DFT results

| Crystal | Case | Theory | Remark | Gallium-71 quadrupolar coupling C_Q [MHz] |
|---|---|---|---|---|
| amorphous InGaZnO4 | Ga atom (bonded to 5 O at 1.85 to 2.12 Å), defect-free, quenched sample 3 | r2SCAN with semicore states | such values missed their lab check; a learned potential made the glass | 17.5 |